First-principles data

With r²SCAN, we obtain for NaBiS2 (R-3m) a lattice constant a of 4.044 Å, a lattice constant c of 20.25 Å, a density of 5.144 g/cm³, a mean distance to the nearest neighbour of 2.859 Å and a shortest distance between two atoms of 2.838 Å.

With r²SCAN, we obtain for monoclinic Ga2InY3N6 (Cm, No. 8) a theoretical band gap of 1.67 eV.

Calculations on the (11-20) face of hexagonal CuCo (P-6m2, No. 187) (7.4 Å film) with GGA-PBE yield a work function of 4.10 eV.

Calculations on CaMgZn2Sn2Se8 (C2) with GGA-PBEsol yield a formation energy of -0.70 eV per atom.

Calculations on cubic PtPd3Sc4Sb4 (P-43m, No. 215) with GGA-PBEsol yield a shear modulus (Hill average) of 52.91 GPa, a Young's modulus (Hill average) of 137.5 GPa, a highest zone-centre vibration of the computed cell of 247.4 cm⁻¹, an energy of mixing from ScPdSb and ScPtSb in the F-43m structure of 1.363 meV/atom, a Poisson's ratio (Hill average) of 0.300 and a longitudinal speed of sound in a polycrystal of 4.852 km/s.

Calculations on In2TeSe (C2/m) with revTPSS (remark: doubtful: it includes the strain energy of another functional's geometry) yield a formation energy of -0.36 eV per atom.

Calculations on a two-dimensional crystal of rhombohedral GeSb2Te4 (R3m, No. 160) (1 layer) with r2SCAN+rVV10 (remark: doubtful: it includes the strain energy of another functional's geometry) yield a formation energy of -0.05 eV per atom.

With GGA-PBEsol, we obtain for the (100) face of monoclinic Te8S (C2, No. 5) (11.0 Å film) a surface energy of 0.20 J/m².

Calculations on a neutral zirconium monovacancy (V_Zr) in orthorhombic ZrGeTe4 (Cmc21, No. 36) (36-atom cell) with r²SCAN yield a theoretical gap between filled and empty levels of 0.000 eV.

With RPBE, we obtain for nitrogen at the oxygen position (N_O) (next to 2 Zr) in tetragonal TiZrBa2O6 (P4mm, No. 99) (1 in 24) (remark: doubtful: it includes the strain energy of another functional's geometry) a substitution energy of 5.23 eV.

With r²SCAN, we obtain for the (010) face of alpha-TiO (6.1 Å film) (remark: doubtful: it includes the strain energy of another functional's geometry) a surface energy of 1.30 J/m².

Calculations on the (010) face of orthorhombic ZnAgCa2 (Amm2, No. 38) (4.0 Å film) with GGA-PBE yield a density of states within about 0.2 eV of the Fermi level of 0.596 states/eV per atom.

With HSE06@PBE, we obtain for ReAg2Cl6 (R-3) a theoretical band gap of 2.29 eV.

With PBE+rVV10L, we obtain for the (111) surface of bcc Fe (Im-3m) (5.6 Å film) a work function of 4.09 eV. Experiment gives the (111) surface of Fe (Im-3m) a work function of 4.81 eV (bcc, single crystal, (111) face, photoemission).

Calculations on F substituting for O in β-PbO2 (P42/mnm) (1 in 16) with SevenNet-l3i5+D3(BJ) (machine-learned potential) yield a substitution energy of -2.06 eV.

With GGA-PBE, we obtain for cubic Cd3ZnLi4As4 (P-43m, No. 215) a formation energy of -0.49 eV per atom.

Calculations on scheelite-type RbTcO4 (I41/a) with revPBE yield a formation energy of -1.77 eV per atom.

With GGA-PBEsol, we obtain for cubic ScYF6 (Fm-3m, No. 225) (remark: doubtful) a hole mass (harmonic mean over directions) of 3.926 m_e.

With LDA, we obtain for a sheet of CdZnCl4 (C2/m) (2 layers) an electron affinity of 4.37 eV.

With WC, we obtain for carbon at the nitrogen position (C_N) (next to 6 In) in cubic In3YN4 (Pm-3m, No. 221) (25% C) a density of states within about 0.4 eV of the Fermi level of 0.376 states/eV per atom.

With HSE06@PBE, we obtain for ZrO2 (Pca21) a theoretical band gap of 5.86 eV. In the lab, ZrO2 (phase not stated) shows a band gap of 5.8 eV.

With GGA-PBEsol, we obtain for the (001) face of scheelite-type ZrGeO4 (7.9 Å film) an ionization potential of 7.53 eV.

Calculations on arsenic at the selenium position (As_Se) (site 2 of 4) in trigonal MoWSe4 (P-3m1, No. 164) (4.17% As) with GGA-PBEsol yield a theoretical gap between filled and empty levels of 0.000 eV.

Calculations on the (010) face of orthorhombic Ti2CN (Pmmn, No. 59) (4.2 Å film) with GGA-PBEsol yield a mean distance to the nearest neighbour of 2.055 Å, a distance between the film's outermost nuclei of 2.214 Å and a shortest distance between two atoms of 2.022 Å.